Calculated properties

According to r²SCAN, a (100) slab of Cu6AuO8 in Immm, #71 has a surface energy of 1.02 J/m².

According to r²SCAN, a (100) slab of AcNi2As2 in P4/nmm, #129 (without spin polarization) has a surface energy of 0.97 J/m².

According to r2SCAN+rVV10, a (011) slab of GdSb8(BF4)7F36 in Pm, #6 (remark: perhaps lowered by a distortion) has a surface energy of 0.11 J/m².

At the GGA-PBEsol level, a (110) slab of Ti16Ru15Sb in Fm-3m, #225 shows a surface energy of 2.54 J/m².

According to r²SCAN, the (010) surface of Ti3O5 in C2/m has a surface energy of 0.93 J/m².

At the r²SCAN level, the (010) surface of Cs15AgPd8I16Cl32 in Imm2 shows a surface energy of 0.25 J/m².

According to r²SCAN, the (010) surface of Y4PtS2 in Cmcm has a surface energy of 1.00 J/m².

According to r²SCAN, a (001) slab of CsBe4P3 in P4/mmm, #123 has a surface energy of 0.29 J/m².